Computed values

Within DFT-PBEsol, NbWSi4 in Amm2, #38 (+2.25% (010) biaxial strain) is found to have an average DOS within approximately ±0.2 eV of the Fermi level of 0.598 states/eV per atom.
Li2AgCd in F-43m was studied in DFT (LDA), where its average DOS within approximately ±0.2 eV of the Fermi level equals 0.365 states/eV per atom and its mean Fermi velocity ⟨vF⟩ equals 9.183 10⁵ m/s.
Within SCAN, Hf2TiTaN4 in P2/m, #10 is found to have an average DOS within approximately ±0.2 eV of the Fermi level of 0.376 states/eV per atom.
Within DFT-PBE, Ga2NP in P3m1 (-4.5% biaxial strain in the (0001) plane, other dimensions held) is found to have an average DOS within approximately ±0.2 eV of the Fermi level of 0.091 states/eV per atom, a strain energy of 55.93 meV/atom and an average in-plane normal stress (+ tensile, − compressive) of -13.16 GPa.
AlBAsSb in R3m, #160 was studied in DFT (LDA), where its average DOS within approximately ±0.2 eV of the Fermi level equals 0.174 states/eV per atom and its mean Fermi velocity ⟨vF⟩ equals 3.861 10⁵ m/s.
Pd6GeSi2 in P-6, #174 (+2% strain along [0001], no Poisson relaxation) was studied in SCAN (remark: doubtful: the k-mesh, or the interpolation on it, may be too coarse), where its average DOS within approximately ±0.2 eV of the Fermi level equals 0.204 states/eV per atom.
MoP in P-6m2 (at 10 GPa) was studied in DFT (LDA), where its average DOS within approximately ±0.2 eV of the Fermi level equals 0.345 states/eV per atom and its mean Fermi velocity ⟨vF⟩ equals 6.857 10⁵ m/s.
Within DFT (LDA), Ag3Al5 in P4/mmm, #123 (+1% (001) biaxial strain) is found to have an average DOS within approximately ±0.2 eV of the Fermi level of 0.340 states/eV per atom.
Within DFT-PBE, MgFeO3 in R-3, #148 ((0001)-plane biaxial strain: +4.5%, cell clamped out of plane) is found to have an average DOS within approximately ±0.2 eV of the Fermi level of 0.631 states/eV per atom, a spin polarisation in the vicinity of the Fermi level of -100 %, a maximum spin magnetic moment on a single atom of 1.748 Bohr magnetons, a strain energy of 47.20 meV/atom and an average in-plane normal stress (+ tensile, − compressive) of 16.07 GPa.
C15 TaV2 in Fd-3m, #227 (uniaxial strain ε = -0.75% along [001]) was studied in DFT-PBE (remark: doubtful: the average over energy may be far from the value at the Fermi level itself, and can even change the other way), where its average DOS within approximately ±0.2 eV of the Fermi level equals 1.357 states/eV per atom.
Within DFT-PBEsol, ScFeGe in P-62m, #189 (using the ScRuGe cell parameters) is found to have an average DOS within approximately ±0.2 eV of the Fermi level of 0.603 states/eV per atom.
Within DFT-PBE, AgCuAl in Imm2 (+2% uniaxial strain along [001]) is found to have an average DOS within approximately ±0.2 eV of the Fermi level of 0.238 states/eV per atom, a mean Fermi velocity ⟨vF⟩ of 10.92 10⁵ m/s, a strain energy of 0.510 meV/atom and a tension-positive uniaxial stress of 0.819 GPa.
TaSiC2 in P3m1 was studied in WC, where its average DOS within approximately ±0.2 eV of the Fermi level equals 0.224 states/eV per atom.
CrNb2CN2 in Immm, #71 (+3.6% (001) biaxial strain) was studied in DFT-PBEsol, where its average DOS within approximately ±0.2 eV of the Fermi level equals 0.552 states/eV per atom, its spin polarisation in the vicinity of the Fermi level equals 18.45 %, its maximum spin magnetic moment on a single atom equals 1.952 Bohr magnetons, its strain energy equals 44.85 meV/atom and its average in-plane normal stress (+ tensile, − compressive) equals 18.99 GPa.
Au in Im-3m was studied in DFT-r2SCAN, where its average DOS within approximately ±0.2 eV of the Fermi level equals 0.273 states/eV per atom, its mean Fermi velocity ⟨vF⟩ equals 14.65 10⁵ m/s, its stiffness matrix element C11 equals 147.5 GPa, its stiffness matrix element C12 equals 157.4 GPa and its stiffness matrix element C44 equals 56.40 GPa.
Within RPBE, Sc2YAlAs4 in Pmmm, #47 (P = 5 GPa) is found to have an average DOS within approximately ±0.2 eV of the Fermi level of 0.123 states/eV per atom.
Within DFT-r2SCAN, TiCrCSi in R3m (-4.5% uniaxial strain along [0001]) is found to have an average DOS within approximately ±0.2 eV of the Fermi level of 0.697 states/eV per atom, a mean Fermi velocity ⟨vF⟩ of 2.415 10⁵ m/s, a strain energy of 15.17 meV/atom and a tension-positive uniaxial stress of -9.166 GPa.
Within DFT-r2SCAN, Pd5TlSe in P4/mmm is found to have an average DOS within approximately ±0.2 eV of the Fermi level of 0.436 states/eV per atom.
CaY2CrO6 in R-3 was studied in revPBE, where its average DOS within approximately ±0.2 eV of the Fermi level equals 0.572 states/eV per atom, its spin polarisation in the vicinity of the Fermi level equals 100 % and its maximum spin magnetic moment on a single atom equals 1.927 Bohr magnetons.
Fe2Co2PdNi3 in Pmm2, #25 (under +1.5% shear between [100] and [010]) was studied in DFT-PBEsol, where its average DOS within approximately ±0.2 eV of the Fermi level equals 0.755 states/eV per atom, its spin polarisation in the vicinity of the Fermi level equals -57.28 %, its maximum spin magnetic moment on a single atom equals 2.911 Bohr magnetons, its strain energy equals 1.187 meV/atom and its shear stress equals 2.232 GPa.
Within DFT (LDA), SrLi3AuSb2 in R3m, #160 is found to have an average DOS within approximately ±0.2 eV of the Fermi level of 0.073 states/eV per atom.
TiIr2PtSi4 in Pm, #6 (-3% strain along [010], no Poisson relaxation) was studied in DFT-PBEsol, where its average DOS within approximately ±0.2 eV of the Fermi level equals 0.472 states/eV per atom, its strain energy equals 12.74 meV/atom and its tension-positive uniaxial stress equals -9.228 GPa.
Within DFT-PBEsol, ZrTiNi2Si4 in Pm (+1.5% biaxial strain in the (010) plane) is found to have an average DOS within approximately ±0.2 eV of the Fermi level of 0.336 states/eV per atom.
Sr2TiTaO6 in P4/mmm (+0.75% shear strain between [110] and [001]) was studied in DFT-PBE, where its average DOS within approximately ±0.2 eV of the Fermi level equals 0.221 states/eV per atom, its strain energy equals 0.185 meV/atom and its shear stress equals 0.614 GPa.
ferrous sulfide in P4/nmm, #129 was studied in rev-vdW-DF2, where its average DOS within approximately ±0.2 eV of the Fermi level equals 0.527 states/eV per atom and its mean Fermi velocity ⟨vF⟩ equals 3.122 10⁵ m/s.
Within DFT-r2SCAN, TaNb2C3 in Cm is found to have an average DOS within approximately ±0.2 eV of the Fermi level of 0.779 states/eV per atom.
Within WC, a two-dimensional crystal of hafnium ditelluride is found to have an average DOS within approximately ±0.2 eV of the Fermi level of 0.250 states/eV per atom.
Within DFT-r2SCAN, BiRuO3 in R3c, #161 (+1.5% (0001) biaxial strain) is found to have an average DOS within approximately ±0.2 eV of the Fermi level of 0.595 states/eV per atom, a strain energy of 5.683 meV/atom and an average in-plane normal stress (+ tensile, − compressive) of 5.197 GPa.
ZnSbAsO in P4/nmm, #129 (P = 6 GPa) was studied in DFT-r2SCAN, where its average DOS within approximately ±0.2 eV of the Fermi level equals 0.082 states/eV per atom.
Within PBE+D3(BJ), ZrCl3 in P63/mcm (remark: doubtful: the average over energy may be far from the value at the Fermi level itself, and can even change the other way) is found to have an average DOS within approximately ±0.2 eV of the Fermi level of 0.385 states/eV per atom.
Within DFT-PBE, TaVSe5 in I4mm, #107 is found to have an average DOS within approximately ±0.2 eV of the Fermi level of 0.571 states/eV per atom, a spin polarisation in the vicinity of the Fermi level of 35.49 % and a maximum spin magnetic moment on a single atom of 0.913 Bohr magnetons.
hcp tantalum metal in P63/mmc, #194 was studied in DFT-PBEsol, where its average DOS within approximately ±0.2 eV of the Fermi level equals 1.287 states/eV per atom.